Simulation summary

formula  symmetry  system  theory  result
Mg3Sb2  P-3m1  temperature: 900, bands: hse06, carriers: holes, doping: 19  AMSET without the carriers' screening of phonons (r2SCAN's bands fitted to HSE06's, with spin-orbit coupling)  μp at 900 K from AMSET 20 cm2/V·s; second-best-axis μp at 900 K computed with AMSET 8 cm2/V·s; polar optical phonon (POP) fraction of intrinsic hole scattering at 900 K 95 %; inverse hole lifetime due to polar phonons in the impurity-free crystal at 900 K 210.0 per ps; hole mobility at p = 10¹⁹ cm⁻³ and 900 K (AMSET) 19 cm2/V·s; hole conductivity σp from AMSET (10¹⁹ holes/cm³, 900 K) 37 S/cm
Ga2Cu2TeSe3  C2, monoclinic  temperature: 900, bands: hse06, carriers: holes, doping: 19  AMSET without the carriers' screening of phonons (r2SCAN's bands fitted to HSE06's, without spin-orbit coupling)  μp at 900 K from AMSET 24 cm2/V·s; second-best-axis μp at 900 K computed with AMSET 23 cm2/V·s; polar optical phonon (POP) fraction of intrinsic hole scattering at 900 K 90 %; inverse hole lifetime due to polar phonons in the impurity-free crystal at 900 K 97.8 per ps; hole mobility at p = 10¹⁹ cm⁻³ and 900 K (AMSET) 20 cm2/V·s; hole conductivity σp from AMSET (10¹⁹ holes/cm³, 900 K) 31 S/cm
Mg2CdSe3  Cc  -  AMSET without the carriers' screening of phonons (r2SCAN's bands fitted to HSE06's, with spin-orbit coupling)  μp at 900 K from AMSET 3 cm2/V·s; p-type PF_max (AMSET, 900 K) 5.9 μW/(cm K²); S (AMSET, p = 10¹⁹ cm⁻³, T = 900 K) 520 μV/K; figure of merit zT at 900 K and optimal hole doping, using an assumed value of κl 0.43; second-best-axis μp at 900 K computed with AMSET 3 cm2/V·s; inverse hole lifetime due to polar phonons in the impurity-free crystal at 900 K 425.7 per ps
In3ScS6  R3, rhombohedral  -  AMSET without the carriers' screening of phonons (r2SCAN's bands fitted to HSE06's, with spin-orbit coupling)  μp at 900 K from AMSET 2 cm2/V·s; p-type PF_max (AMSET, 900 K) 7.9 μW/(cm K²); S (AMSET, p = 10¹⁹ cm⁻³, T = 900 K) 579 μV/K; figure of merit zT at 900 K and optimal hole doping, using an assumed value of κl 0.57; second-best-axis μp at 900 K computed with AMSET 2 cm2/V·s; inverse hole lifetime due to polar phonons in the impurity-free crystal at 900 K 492.5 per ps
GaMg2AgSe4  I-42m, tetragonal  -  AMSET without the carriers' screening of phonons (r2SCAN's bands fitted to HSE06's, with spin-orbit coupling)  μp at 900 K from AMSET 2 cm2/V·s; p-type PF_max (AMSET, 900 K) 5.4 μW/(cm K²); S (AMSET, p = 10¹⁹ cm⁻³, T = 900 K) 568 μV/K; figure of merit zT at 900 K and optimal hole doping, using an assumed value of κl 0.39; second-best-axis μp at 900 K computed with AMSET 2 cm2/V·s; inverse hole lifetime due to polar phonons in the impurity-free crystal at 900 K 446.0 per ps
Bi2O2Se  I4/mmm, tetragonal  -  AMSET without the carriers' screening of phonons (r2SCAN's bands fitted to HSE06's, with spin-orbit coupling)  μp at 900 K from AMSET 3 cm2/V·s; p-type PF_max (AMSET, 900 K) 18.9 μW/(cm K²); S (AMSET, p = 10¹⁹ cm⁻³, T = 900 K) 546 μV/K; figure of merit zT at 900 K and optimal hole doping, using an assumed value of κl 0.97; second-best-axis μp at 900 K computed with AMSET 4 cm2/V·s; inverse hole lifetime due to polar phonons in the impurity-free crystal at 900 K 631.4 per ps
Al2TeS2  I4_1md, tetragonal  -  AMSET without the carriers' screening of phonons (r2SCAN's bands fitted to HSE06's, with spin-orbit coupling)  μp at 900 K from AMSET 1 cm2/V·s; p-type PF_max (AMSET, 900 K) 2.7 μW/(cm K²); S (AMSET, p = 10¹⁹ cm⁻³, T = 900 K) 602 μV/K; figure of merit zT at 900 K and optimal hole doping, using an assumed value of κl 0.23; second-best-axis μp at 900 K computed with AMSET 1 cm2/V·s; inverse hole lifetime due to polar phonons in the impurity-free crystal at 900 K 472.7 per ps
ZnMgTe2  P-4m2, tetragonal  -  AMSET without the carriers' screening of phonons (r2SCAN's bands fitted to HSE06's, with spin-orbit coupling)  μp at 900 K from AMSET 10 cm2/V·s; p-type PF_max (AMSET, 900 K) 13.8 μW/(cm K²); S (AMSET, p = 10¹⁹ cm⁻³, T = 900 K) 462 μV/K; figure of merit zT at 900 K and optimal hole doping, using an assumed value of κl 0.76; second-best-axis μp at 900 K computed with AMSET 11 cm2/V·s; inverse hole lifetime due to polar phonons in the impurity-free crystal at 900 K 204.6 per ps
chalcopyrite MgGeP2  -  -  AMSET without the carriers' screening of phonons (r2SCAN's bands fitted to HSE06's, with spin-orbit coupling)  μp at 900 K from AMSET 22 cm2/V·s; p-type PF_max (AMSET, 900 K) 24.5 μW/(cm K²); S (AMSET, p = 10¹⁹ cm⁻³, T = 900 K) 463 μV/K; figure of merit zT at 900 K and optimal hole doping, using an assumed value of κl 1.13; second-best-axis μp at 900 K computed with AMSET 21 cm2/V·s; inverse hole lifetime due to polar phonons in the impurity-free crystal at 900 K 96.0 per ps
Al2CS  I-42d, tetragonal  -  AMSET without the carriers' screening of phonons (r2SCAN's bands fitted to HSE06's, with spin-orbit coupling)  μp at 900 K from AMSET 6 cm2/V·s; p-type PF_max (AMSET, 900 K) 27.2 μW/(cm K²); S (AMSET, p = 10¹⁹ cm⁻³, T = 900 K) 575 μV/K; figure of merit zT at 900 K and optimal hole doping, using an assumed value of κl 1.28; second-best-axis μp at 900 K computed with AMSET 7 cm2/V·s; inverse hole lifetime due to polar phonons in the impurity-free crystal at 900 K 251.9 per ps
GeSiO3  R-3, rhombohedral  -  AMSET without the carriers' screening of phonons (r2SCAN's bands fitted to HSE06's, with spin-orbit coupling)  μp at 900 K from AMSET 8 cm2/V·s; p-type PF_max (AMSET, 900 K) 2.5 μW/(cm K²); S (AMSET, p = 10¹⁹ cm⁻³, T = 900 K) 329 μV/K; figure of merit zT at 900 K and optimal hole doping, using an assumed value of κl 0.19; second-best-axis μp at 900 K computed with AMSET 8 cm2/V·s; inverse hole lifetime due to polar phonons in the impurity-free crystal at 900 K 347.8 per ps
ZrSrSe3  Pnma, orthorhombic  -  AMSET without the carriers' screening of phonons (r2SCAN's bands fitted to HSE06's, with spin-orbit coupling)  μp at 900 K from AMSET 8 cm2/V·s; p-type PF_max (AMSET, 900 K) 3.6 μW/(cm K²); S (AMSET, p = 10¹⁹ cm⁻³, T = 900 K) 328 μV/K; figure of merit zT at 900 K and optimal hole doping, using an assumed value of κl 0.26; second-best-axis μp at 900 K computed with AMSET 10 cm2/V·s; inverse hole lifetime due to polar phonons in the impurity-free crystal at 900 K 381.9 per ps
Al4C2SeS  I-4, tetragonal  -  AMSET without the carriers' screening of phonons (r2SCAN's bands fitted to HSE06's, with spin-orbit coupling)  μp at 900 K from AMSET 7 cm2/V·s; p-type PF_max (AMSET, 900 K) 26.8 μW/(cm K²); S (AMSET, p = 10¹⁹ cm⁻³, T = 900 K) 559 μV/K; figure of merit zT at 900 K and optimal hole doping, using an assumed value of κl 1.21; second-best-axis μp at 900 K computed with AMSET 7 cm2/V·s; inverse hole lifetime due to polar phonons in the impurity-free crystal at 900 K 233.3 per ps
AlGa3N4  Pm, monoclinic  -  AMSET without the carriers' screening of phonons (r2SCAN's bands fitted to HSE06's, with spin-orbit coupling)  μp at 900 K from AMSET 4 cm2/V·s; p-type PF_max (AMSET, 900 K) 14.1 μW/(cm K²); S (AMSET, p = 10¹⁹ cm⁻³, T = 900 K) 538 μV/K; figure of merit zT at 900 K and optimal hole doping, using an assumed value of κl 0.76; second-best-axis μp at 900 K computed with AMSET 4 cm2/V·s; inverse hole lifetime due to polar phonons in the impurity-free crystal at 900 K 246.5 per ps
Bi2OSe2  P4/nmm  temperature: 900, bands: hse06, carriers: holes, doping: 19  AMSET without the carriers' screening of phonons (r2SCAN's bands fitted to HSE06's, with spin-orbit coupling)  μp at 900 K from AMSET 34 cm2/V·s; second-best-axis μp at 900 K computed with AMSET 51 cm2/V·s; polar optical phonon (POP) fraction of intrinsic hole scattering at 900 K 93 %; inverse hole lifetime due to polar phonons in the impurity-free crystal at 900 K 193.7 per ps; hole mobility at p = 10¹⁹ cm⁻³ and 900 K (AMSET) 33 cm2/V·s; hole conductivity σp from AMSET (10¹⁹ holes/cm³, 900 K) 105 S/cm
Ag2MgSiTe4  I-4  temperature: 900, bands: hse06, carriers: holes, doping: 19  AMSET without the carriers' screening of phonons (r2SCAN's bands fitted to HSE06's, with spin-orbit coupling)  μp at 900 K from AMSET 13 cm2/V·s; second-best-axis μp at 900 K computed with AMSET 13 cm2/V·s; polar optical phonon (POP) fraction of intrinsic hole scattering at 900 K 90 %; inverse hole lifetime due to polar phonons in the impurity-free crystal at 900 K 133.4 per ps; hole mobility at p = 10¹⁹ cm⁻³ and 900 K (AMSET) 11 cm2/V·s; hole conductivity σp from AMSET (10¹⁹ holes/cm³, 900 K) 18 S/cm
Zn2CdMg2Te5  C2, monoclinic  temperature: 900, bands: hse06, carriers: holes, doping: 19  AMSET without the carriers' screening of phonons (r2SCAN's bands fitted to HSE06's, with spin-orbit coupling)  μp at 900 K from AMSET 12 cm2/V·s; second-best-axis μp at 900 K computed with AMSET 12 cm2/V·s; polar optical phonon (POP) fraction of intrinsic hole scattering at 900 K 94 %; inverse hole lifetime due to polar phonons in the impurity-free crystal at 900 K 192.7 per ps; hole mobility at p = 10¹⁹ cm⁻³ and 900 K (AMSET) 11 cm2/V·s; hole conductivity σp from AMSET (10¹⁹ holes/cm³, 900 K) 17 S/cm
CdCa2Sb2  Pnma, orthorhombic  -  AMSET without the carriers' screening of phonons (r2SCAN's bands fitted to HSE06's, with spin-orbit coupling)  μp at 900 K from AMSET 23 cm2/V·s; p-type PF_max (AMSET, 900 K) 5.8 μW/(cm K²); S (AMSET, p = 10¹⁹ cm⁻³, T = 900 K) 260 μV/K; figure of merit zT at 900 K and optimal hole doping, using an assumed value of κl 0.38; second-best-axis μp at 900 K computed with AMSET 20 cm2/V·s; inverse hole lifetime due to polar phonons in the impurity-free crystal at 900 K 204.2 per ps
Sn2ZnBeAs4  I-4, tetragonal  -  AMSET without the carriers' screening of phonons (r2SCAN's bands fitted to HSE06's, with spin-orbit coupling)  μp at 900 K from AMSET 85 cm2/V·s; p-type PF_max (AMSET, 900 K) 58.3 μW/(cm K²); S (AMSET, p = 10¹⁹ cm⁻³, T = 900 K) 415 μV/K; figure of merit zT at 900 K and optimal hole doping, using an assumed value of κl 1.75; second-best-axis μp at 900 K computed with AMSET 87 cm2/V·s; inverse hole lifetime due to polar phonons in the impurity-free crystal at 900 K 40.8 per ps
TlBrF  P4/mbm, tetragonal  temperature: 900, bands: hse06, carriers: holes, doping: 19  AMSET without the carriers' screening of phonons (r2SCAN's bands fitted to HSE06's, with spin-orbit coupling)  μp at 900 K from AMSET 1 cm2/V·s; second-best-axis μp at 900 K computed with AMSET 1 cm2/V·s; polar optical phonon (POP) fraction of intrinsic hole scattering at 900 K 94 %; inverse hole lifetime due to polar phonons in the impurity-free crystal at 900 K 1802.3 per ps; hole mobility at p = 10¹⁹ cm⁻³ and 900 K (AMSET) 1 cm2/V·s; hole conductivity σp from AMSET (10¹⁹ holes/cm³, 900 K) 1 S/cm
PdCa4O6  R-3c, rhombohedral  -  AMSET without the carriers' screening of phonons (r2SCAN's bands fitted to HSE06's, with spin-orbit coupling)  μp at 900 K from AMSET 0.0 cm2/V·s; p-type PF_max (AMSET, 900 K) 1.5 μW/(cm K²); S (AMSET, p = 10¹⁹ cm⁻³, T = 900 K) 647 μV/K; figure of merit zT at 900 K and optimal hole doping, using an assumed value of κl 0.13; second-best-axis μp at 900 K computed with AMSET 0.0 cm2/V·s; inverse hole lifetime due to polar phonons in the impurity-free crystal at 900 K 1104.2 per ps
TaI2Cl2  Immm, orthorhombic  -  AMSET without the carriers' screening of phonons (r2SCAN's bands fitted to HSE06's, with spin-orbit coupling)  μp at 900 K from AMSET 0.0 cm2/V·s; p-type PF_max (AMSET, 900 K) 0.8 μW/(cm K²); S (AMSET, p = 10¹⁹ cm⁻³, T = 900 K) 572 μV/K; figure of merit zT at 900 K and optimal hole doping, using an assumed value of κl 0.07; second-best-axis μp at 900 K computed with AMSET 0.0 cm2/V·s; inverse hole lifetime due to polar phonons in the impurity-free crystal at 900 K 915.9 per ps
HgLa2S4  C2/m, monoclinic  -  AMSET without the carriers' screening of phonons (r2SCAN's bands fitted to HSE06's, with spin-orbit coupling)  μp at 900 K from AMSET 0.0 cm2/V·s; p-type PF_max (AMSET, 900 K) 1.5 μW/(cm K²); S (AMSET, p = 10¹⁹ cm⁻³, T = 900 K) 571 μV/K; figure of merit zT at 900 K and optimal hole doping, using an assumed value of κl 0.13; second-best-axis μp at 900 K computed with AMSET 0.0 cm2/V·s; inverse hole lifetime due to polar phonons in the impurity-free crystal at 900 K 905.7 per ps
BeMgSi2As4  I-4, tetragonal  -  AMSET without the carriers' screening of phonons (r2SCAN's bands fitted to HSE06's, with spin-orbit coupling)  μp at 900 K from AMSET 41 cm2/V·s; p-type PF_max (AMSET, 900 K) 39.0 μW/(cm K²); S (AMSET, p = 10¹⁹ cm⁻³, T = 900 K) 472 μV/K; figure of merit zT at 900 K and optimal hole doping, using an assumed value of κl 1.62; second-best-axis μp at 900 K computed with AMSET 40 cm2/V·s; inverse hole lifetime due to polar phonons in the impurity-free crystal at 900 K 54.0 per ps